Computed values

zinc-blende SiGe (F-43m), Sn on Ge's site next to interstitial H, an ordered alloy, charge 0, spin 1/2, about C3v symmetry, nucleus: Si with 3 Ge at 2.39 to 2.40 Å and 1 Sn at 2.55 Å, 2.55 Å from the atom with the most spin, mean of 3 alike | DD-PBE0 on HSE06 geometries (remark: this charge is never the stable one; sensitive to the k-mesh) | atomic spin population (Voronoi partitioning): 0.028 electrons
α-Al$_{2}$O$_{3}$ (R$\bar{3}$c, no. 167), substitutional lead impurity at the aluminum site, charge 0, spin 1/2, about C3 symmetry, nucleus: Al with 6 O at 1.88 to 1.96 Å, 2.96 Å from the atom with the most spin | PBEsol on HSE06 geometries (remark: the isotropic part lacks core polarization) | a$_{iso}$(²⁷Al): -2.87 MHz | ²⁷Al anisotropic hyperfine constant b (A∥ = a + 2b): 0.34 MHz
reaction AlH2(N(CH3)2)* → AlH(N(CH3)2)* + H* on Al/Cu-terminated θ-CuAl2(101) | optB88-vdW//rev-vdW-DF2 (remark: this method puts whole depositions too far uphill) | reaction energy with each species adsorbed separately: 0.08 eV
amorphous 4:1:1 indium-gallium-zinc oxide, O atom (bonded to 3 In; 3.25 Å from the defect) at an O vacancy with one H 3.7 Å away (charge -1; as H on metal; the missing O was bonded to 4 In; the metals nearest to the vacant site are Ga at 1.7 Å, In at 1.7 Å, In at 1.8 Å, In at 3.2 Å and Zn at 3.6 Å) | HSE06 on r2SCAN geometries (remark: such values missed their lab check; a learned potential made the glass; it may ionize in a larger cell; metals trap two of the electrons, and in HSE06 such forms are almost never as stable as charge +1) | C_Q (e²qQ/h) of ¹⁷O: 5.35 MHz
amorphous In-Ga-Zn oxide (In:Ga:Zn = 1:1:2), O atom (bonded to 1 In, 1 Ga and 2 Zn; 2.67 Å from the defect) at interstitial H (charge -1; as H on metal; nearest metals Zn at 1.6 Å, Zn at 1.9 Å, Ga at 2.5 Å, Zn at 2.6 Å and Ga at 3.0 Å) | r²SCAN (remark: not checked against measurements; a learned potential made the glass; usually not the lowest form at this charge; without the cell's charged background, about 0.2 eV higher per unit of positive charge; with the core hole its sign may differ) | O 1s XPS binding energy shift (initial-state approximation) referenced to the mean of all O sites in the defect-free film: -0.28 eV | ΔE$_{B}$(O 1s, initial state) with respect to the same site in the defect-free cell: -0.08 eV
trigonal Te (P3$_{1}$21, no. 152), palladium in an interstitial position, using elemental reference phases for the atomic chemical potentials | r2SCAN+rVV10 with HSE06 band edges (remark: an unsure finite-size correction; a lower state may be missing; not checked against measurements) | midgap formation energy: 0.26 eV | most stable charge state with the Fermi level at midgap: 0.00 e
alpha-quartz GeO$_{2}$ (P3$_{1}$21, no. 152), substitutional phosphorus impurity at the germanium site complexed with a substitutional nitrogen impurity at the oxygen site, ground-state configuration in each charge state | DD-r2SCAN (remark: the pair may not be bound; the supercell may bias an open shell's anisotropy; not checked against measurements) | lowest eigenvalue of the elastic dipole tensor in charge state +1, with the Fermi level at the VBM (positive for lattice expansion): -3.0 eV | second-largest principal value of the elastic dipole tensor P$_{ij}$ at q = +1 with the Fermi level at the valence band edge (positive sign for expansion): -2.9 eV | largest eigenvalue of the defect force-dipole tensor at charge +1, with the Fermi level at the valence band edge (positive when the defect expands the lattice): -0.6 eV
uncharged aqueous species [Ce(H$_{2}$PO$_{4}$)$_{3}$(H$_{2}$O)$_{6}$], tricapped trigonal prismatic, doublet, ligand bound by 3 phosphoryl O, protonated at phosphoryl O ×6; ligand, in any protonation state: phosphate | B3LYP-D4/C-PCM with no outer waters | largest harmonic wavenumber: 3836 cm^-1
Si$_{30}$B$_{8}$O$_{72}$ model of borosilicate glass with four B for every 15 Si, one N2 molecule, at one cell's bottleneck, in a ring of 9 Si, 1 B and 10 O atoms, centred 1.98 Å from the nearest atom of the undisturbed glass, closest contact N to B 2.50 Å | r2SCAN+rVV10 (remark: not checked against measurements; the glass is a bond-switching model) | bottleneck energy of the easiest permeation path through the glass, relative to the permeant in vacuum: 0.65 eV | migration barrier from the lowest-energy site to the highest saddle point on the most favorable path through the glass: 0.97 eV | zero-point energy correction to the permeation barrier: 0.05 eV
clean NiSi(010) surface (indexed in Pnma with b as the shortest axis), N atom (bonded to H, C and Si, and to Si of the surface) of intact adsorbed SiH2(NHtBu)2, 0.44 nm⁻² coverage | PBEsol ΔSCF on r2SCAN+rVV10 geometries (remark: not checked against measurements; the thin slab distorts; the surface is metastable, as it has a lower form) | core-level N 1s binding-energy shift (relative to N bonded to H, C and Si in gaseous SiH2(NHtBu)2, after adding the adsorbate-free surface's work function): 0.53 eV
reaction Hf(CH3O)(MeCp)* → Hf(MeCp)* + CH3O* on Si-terminated HfSi(210) (axes b < c < a) | r2SCAN+rVV10//rev-vdW-DF2 (remark: this method puts whole depositions too far uphill) | reaction energy with each species adsorbed separately: 1.22 eV
NH$_{3}$(ads) on CH$_{2}$CHCH$_{2}$-precovered Ir(211) with a CH$_{2}$CHCH$_{2}$ areal density of 1.8 × 10^14 cm⁻², 1.09 nm² surface supercell | optB88-vdW//rev-vdW-DF2 (remark: the same calculation in rev-vdW-DF2 missed its lab check on clean surfaces) | adsorption energy ΔE$_{ads}$ (exothermic negative): -1.14 eV | ΔE$_{ads}$ relative to the clean surface (positive = weaker adsorption): 0.30 eV
amorphous InGaZnO4 (cooled at 3 K/ps), O atom (neighbours Ga at 1.81 Å (which has 4 O), In at 2.13 Å (6 O), In at 2.20 Å (5 O), In at 2.63 Å (5 O); 2.5 Å from the defect) at an O vacancy (charge 0; the missing O was bonded to 2 In and 1 Ga; nearest metals Ga at 1.5 Å, In at 1.8 Å, In at 2.4 Å, Zn at 3.2 Å and Zn at 3.2 Å) | r2SCAN with a full core hole (remark: such values missed their lab check; a learned potential made the glass) | change in oxygen K-edge X-ray absorption onset energy from that of the same atom without the defect: -0.17 eV | shift in the center of gravity of the O K-edge absorption relative to the same atom without the defect: -0.13 eV
WC (P$\bar{6}$m2, no. 187), solute In atoms, element-rich limits at μ$_{i}$ = μ$_{i}$(pure element) or where a vacancy formation energy reaches zero, other compounds neglected | RPBE on r2SCAN geometries (remark: the same calculation in r2SCAN missed its lab check) | equilibrium activation energy for diffusion by the W vacancy mechanism, relative to its most stable site (W-rich limit): 9.22 eV | equilibrium E$_{a}$ for W-vacancy-assisted diffusion from the ground-state site, C-rich: 8.82 eV
wz-AlN:Ga,Gd with 8.33% Ga and 8.33% Gd as percentages of all cation sites, no applied stress, one quasirandom Al$_{40}$Ga$_{4}$Gd$_{4}$N$_{48}$ supercell, single-domain homogeneous reversal by way of the h-BN-type structure | HSE06 on r2SCAN+rVV10 geometries (remark: not checked against measurements) | polarization reversal barrier: 261.2 meV per formula unit
anatase TiO2 (I41/amd), Zn on Ti's site, net spin 2 μB at charge +2 and 1 μB at charge +1 | HISS (remark: the same atoms are lower as another defect) | configuration coordinate displacement ΔQ for the +2/+1 transition: 2.42 amu^½ Å | max. atomic displacement, +2/+1: 0.18 Å
(110) face of bare tantalum, ordered monolayer of the carboxylic acid C7HF5O2 (R-COOH → RCOO* + ½ H2, R = pentafluorophenyl), surface density 4.35 molecules per nm², 2 in each cell | BEEF-vdW on rev-vdW-DF2 geometries (remark: this kind of calculation missed its lab check; such changes were mostly too negative; a carboxylate has bent over, and binds through its carbon too) | Φ$_{coated}$ − Φ$_{uncoated}$: 0.57 eV
hexagonal La2O3 (P-3m1), Al on La's site next to F on O's site, charge 0, spin 1/2, on the O site with 6 La at a mean 2.73 Å, about C1 symmetry, nucleus: La with 7 O at 2.33 to 2.74 Å, 6.68 Å from the atom with the most spin | HSE06 (remark: the cell is far too small for this state; the isotropic part lacks core polarization) | A$_{iso}$(¹³⁹La): 20.7 MHz | anisotropic HF constant b of ¹³⁹La (defined by A∥ = a + 2b): -0.36 MHz
GaN, substitutional manganese impurity at the gallium site complexed with a substitutional fluorine impurity at the nitrogen site, charge +2, spin 2, about Cs symmetry, nucleus: F with 3 Ga at 2.17 to 2.22 Å and 1 Mn at 2.29 Å, part of the defect, 2.29 Å from the atom with the most spin | r2SCAN on HSE06 geometries | atomic spin population (Voronoi partitioning): 0.060 electrons
Be-doped InSb (F-43m, 2.3×10²⁰ cm⁻³, 1.56% of In sites substituted), regular array of uncharged dopant atoms, r2SCAN+rVV10-optimized cell of the undoped host, spin-orbit effects omitted | r²SCAN (remark: not checked against measurements) | hole–dopant scattering potential (rms matrix element × cell volume) for states 0.42 Å⁻¹ apart and 0.18 eV from the band edge: 20 eV Å³
(101)-oriented alpha-cristobalite SiO$_{2}$ with 4.9 Q3 Si-OH surface sites per nm², band of the bend of OH bonded to B (mixed with the symmetric B-O stretch of OH bonded to B; the 3rd highest in wavenumber of 3 such; one mode per cell) at the reacting site before the step B-O-H* + Hf(NMe2)4 → B-O-Hf(NMe2)3* + HNMe2 (earlier: BCl3 binds at O-H and loses Cl as HCl, then H2O replaces the grafted group's Cl with OH, releasing HCl (twice)), 1.6 nm² supercell | rev-vdW-DF2 (remark: not checked against measurements) | IR intensity per cell with the field normal to the surface: 25 km/mol
reaction Rh(acac)(cod)* → Rh(CH3C(O)CHC(CH2)O)(cod)* + H* on Rh(211) precovered with 5.6 Al per nm², 1.78 nm² cell, acac: acetylacetonate, cod: 1,5-cyclooctadiene | harmonic transition-state theory on rev-vdW-DF2 (remark: this method missed its lab check on clean surfaces' barriers; may be too fast, as any rise to the separated fragments isn't counted) | log₁₀ of the surface reaction probability per collision from the gas phase at 300 °C: 0.0
non-crystalline In-Zn oxide of metal composition In:Zn = 1:1, O atom (bonded to 3 In and 1 Zn; 3.20 Å from the defect) at interstitial H (charge -1; as a hydroxyl; nearest metals In at 2.6 Å, In at 2.7 Å, In at 3.2 Å, In at 3.2 Å and In at 3.4 Å) | HSE06 on r2SCAN geometries (remark: such values missed their lab check; a learned potential made the glass; it may ionize in a larger cell; metals trap two of the electrons, and in HSE06 such forms are almost never as stable as charge +1) | C_Q (e²qQ/h) of ¹⁷O: 1.72 MHz
monoclinic (P21/c) HfO2 with Er on 6.25% of the cation sites and compensating vacancies on 1.56% of the O sites, clamped to the polar phase's (111) plane at 0% biaxial strain, in its own lowest orientation, one quasi-random Hf30Er2O63 cell | r2SCAN+rVV10 (remark: the monoclinic phase is strongly distorted) | mean bond length of oxygen atoms: 2.123 Å